ordered Ca2Zn0.5Cd0.5N2 (Cmmm) | PBEsol | E_form: -0.7 eV per atom
Sc2Ga4AlInO12 (C2) | PBEsol | V/N: 11 A^3/atom
(100)-oriented Ir2CoNi surface (I-4m2), 3.6 Å slab | HSEsol | calculated energy gap: 0.0 eV
Y3NiCu2Al3 (P31m), neutral copper antisite on the yttrium site (CuY), 27 atoms per supercell | r2SCAN+SOC | density of electronic states g(E) within roughly 0.4 eV on either side of the Fermi level: 0.649 states/eV per atom
artroeite (H2PbAlO2F3), neutral fluorine interstitial (F_{i}), 36 atoms per supercell | LDA | net μ_spin per cell: 1 μ_B | maximum local spin moment: 0.393 μ_B
(100)-oriented V2WSi2 surface (P4/mbm), 9.7 Å slab | r2SCAN | density of electronic states g(E) within roughly 0.2 eV on either side of the Fermi level: 0.685 states/eV per atom
(10-10)-oriented La3RhAg2In3 surface (P-62m), 13.0 Å slab | r2SCAN+SOC | E_vac − E_F: 2.7 eV
SrMg2Zn2 (I4/mmm) | PBEsol | E_form: -0.2 eV per atom
AsTe2 (C2/m), Br substituting for Te (3-fold site), 1 in 24 | rSCAN (remark: doubtful: it includes the strain energy of another functional's geometry) | ΔE_sub: -0.9 eV
Hf2Zr2N3 (P-1), sulfur at the nitrogen position (SN) (next to 2 Hf and 4 Zr), 1 out of 12 | r2SCAN | density of electronic states g(E) within roughly 0.4 eV on either side of the Fermi level: 0.377 states/eV per atom
In2CuAu3Sn3 (P3m1), (11-20) surface, 9.2 Å film | N12 | E_vac − E_F: 4.0 eV
Cd2Zn3S2Te3 (Cm), In substituting for Cd (next to 4 Te), 1 in 6 | HSE12s (remark: doubtful) | net μ_spin per cell: 0.500 μ_B | maximum local spin moment: 0.127 μ_B